Calculated properties

LaIrSb2 (space group P4/nmm) was studied in phonons alone in r2SCAN, at 300 K, where its electron MFP at room temperature from r²SCAN equals 6.4 nm. Within r2SCAN, rhombohedral Na₂SnGeF₆ (space group R3m) is found to have a magnetic moment per atom of 0.00 μ_B/atom. tetragonal BeSi₂As₂ (space group I4₁/amd) was studied in PET-OMat, Reuss's bound at 300 K (on a structure that the potential relaxed and DFT didn't), where its KR (300 K, MLIP) equals 74 GPa. Tc2OsC (space group P-6m2) was studied in anisotropic Eliashberg theory in r2SCAN, where its anisotropic Migdal–Eliashberg critical temperature Tc calculated with r²SCAN equals 0.6 K. cubic MoSBr (space group F-43m) was studied in HSE06, where its computed VBM–CBM gap equals 1.79 eV. Within PBEsol with the coupling to phonons, orthorhombic HfTaMo (space group Imma) is found to have a Sommerfeld constant γ of 10.27 mJ/(mol K²). half-Heusler MgCuSb was studied in PBEsol, where its crystal density equals 5.95 g cm⁻³ and its DOS(EF) equals 0.14 per eV per atom. Within PBE, tetragonal ordered PtIn₀.₅Al₀.₅ (space group I4/mcm) is found to have an atomic volume of 17.0 Å3/atom. Within r2SCAN, for the best-conducting or the mean polarisation, MgTaN2 (space group P63/mmc) is found to have an Epl of the lowest plasmon mode (best-conducting or average polarization) of 1.77 eV. Within r2SCAN+rVV10, ScGe2As3S (space group P3m1) is found to have a crystal density of 4.57 g cm⁻³, an atomization energy per atom of 4.07 eV atom⁻¹ and a DOS(EF) of 0.13 per eV per atom. tetragonal RbCuBr₂ (space group I4/mcm) was studied in r2SCAN+rVV10, where its formation energy per atom equals -1.13 eV atom⁻¹. orthorhombic LiAlO₂ (lithium aluminate) (space group Fmm2) was studied in r2SCAN, where its high-frequency dielectric constant equals 2.35, its lowest zone-center optical phonon frequency equals 238 cm^-1 and its highest phonon frequency at Γ with the non-analytical term correction equals 1004 cm^-1.